RaMgAsH (P3m1) / PBEsol / elastic stiffness c13 23.51 GPa / elastic stiffness c33 42.27 GPa / elastic stiffness c44 32.67 GPa / Poisson's ratio νH in the Hill approximation 0.231 / longitudinal sound velocity vl (polycrystalline) 3.579 km/s / speed of sound (shear waves, polycrystal) 2.117 km/s
YZrP₂ (R-3m) / PBEsol / elastic stiffness c13 85.57 GPa / elastic stiffness c33 184.7 GPa / elastic stiffness c44 102.2 GPa / direction-averaged Drude plasma frequency 5.009 eV / free-carrier plasma energy in the ab plane 5.053 eV / unscreened plasma frequency along c 4.921 eV